Compound	Symmetry	Case	Theory	Remark	Result
TiSi2	Cmcm	free-standing 1.07 nm thick (001) film, 6 atomic layers, 300 K, current along [1-10]	RPBE on rescaled r²SCAN geometries	not checked against measurements	Sharvin conductance per width GSh/W at a Fermi-level offset of -0.2 eV 5.70 G₀/nm; Sharvin conductance per width GSh/W at a Fermi-level offset of -0.1 eV 4.71 G₀/nm; Sharvin conductance per width GSh/W at a Fermi-level offset of +0.1 eV 3.27 G₀/nm; Sharvin conductance per width GSh/W at a Fermi-level offset of +0.2 eV 3.31 G₀/nm
Ni	Fm-3m	free-standing 2.2 nm thick (111) film, 11 atomic layers, 300 K, current along [1-21]	RPBE on rescaled PBEsol geometries	not checked against measurements	Sharvin conductance per width GSh/W at a Fermi-level offset of -0.2 eV 42.3 G₀/nm; Sharvin conductance per width GSh/W at a Fermi-level offset of -0.1 eV 42.2 G₀/nm; Sharvin conductance per width GSh/W at a Fermi-level offset of +0.1 eV 43.9 G₀/nm; Sharvin conductance per width GSh/W at a Fermi-level offset of +0.2 eV 39.0 G₀/nm
hexagonal Os	#194	free-standing (0001) slab, 1.08 nm thick,, slab of 5 atomic layers, ordered F adlayer (7.7 atoms/nm²) on the top surface, 300 K, transport along [11-20]	PBEsol on rescaled r²SCAN geometries	not checked against measurements	Sharvin conductance per unit width 15.2 G₀/nm; conductance per unit cross-section in the ballistic limit 1.09 ×10¹⁵ S/m²; ballistic conductance per unit area relative to bulk 0.921; (σ/τ)/(σ/τ)_bulk at equal constant τ 0.671; ballistic conductance normalised by that of the bare film for the same transport direction 0.686
cubic HfN	#225	free-standing (111) slab, 0.39 nm thick,, thickness 3 atomic layers, two Hf-terminated surfaces, T = 300 K, I ∥ [1-21]	r2SCAN	not checked against measurements; magnetic here, unlike the bulk, perhaps spuriously	Sharvin conductance per unit width 5.05 G₀/nm; conductance per unit cross-section in the ballistic limit 1.00 ×10¹⁵ S/m²; ballistic conductance per unit area relative to bulk 0.865; (σ/τ)/(σ/τ)_bulk at equal constant τ 0.481; percentage of ballistic conductance carried by majority-spin electrons 20 %
cubic W	#229	free-standing (110) slab, 1.12 nm thick,, slab of 5 atomic layers, ordered F adlayer (7 atoms/nm²) on the top surface, 300 K, transport along [001]	RPBE on rescaled r²SCAN geometries	not checked against measurements	Sharvin conductance per unit width 13.6 G₀/nm; conductance per unit cross-section in the ballistic limit 0.931 ×10¹⁵ S/m²; ballistic conductance per unit area relative to bulk 1.03; (σ/τ)/(σ/τ)_bulk at equal constant τ 0.786; ballistic conductance normalised by that of the bare film for the same transport direction 0.775
cubic NTa	#225	free-standing (100) slab, 0.66 nm thick,, 3-layer slab at 300 K, current in the [001] direction	PBEsol on rescaled r²SCAN geometries	not checked against measurements	Sharvin conductance per unit width 14.5 G₀/nm; conductance per unit cross-section in the ballistic limit 1.71 ×10¹⁵ S/m²; ballistic conductance per unit area relative to bulk 1.14; (σ/τ)/(σ/τ)_bulk at equal constant τ 0.773
hexagonal Re	#194	free-standing (0001) slab, 1.78 nm thick,, 8-layer slab at 300 K, current in the [1-100] direction	RPBE on rescaled r²SCAN geometries	not checked against measurements	Sharvin conductance per width GSh/W at a Fermi-level offset of -0.2 eV 30.8 G₀/nm; Sharvin conductance per width GSh/W at a Fermi-level offset of -0.1 eV 27.3 G₀/nm; Sharvin conductance per width GSh/W at a Fermi-level offset of +0.1 eV 22.7 G₀/nm; Sharvin conductance per width GSh/W at a Fermi-level offset of +0.2 eV 23.4 G₀/nm
tetragonal PTa	#109	free-standing (001) slab, 0.57 nm thick,, 4-atomic-layer asymmetric slab, ordered H adsorption on the Ta-terminated top side at 9 × 10¹⁴ atoms/cm², 300 K, conduction along the high-conductance in-plane <100> axis	RPBE on rescaled r²SCAN geometries	not checked against measurements; the relaxation wasn't fully converged; functionals differ widely on its moments; another spin state competes	Sharvin conductance per width GSh/W at a Fermi-level offset of -0.2 eV 4.54 G₀/nm; Sharvin conductance per width GSh/W at a Fermi-level offset of -0.1 eV 5.05 G₀/nm; Sharvin conductance per width GSh/W at a Fermi-level offset of +0.1 eV 3.94 G₀/nm; Sharvin conductance per width GSh/W at a Fermi-level offset of +0.2 eV 3.10 G₀/nm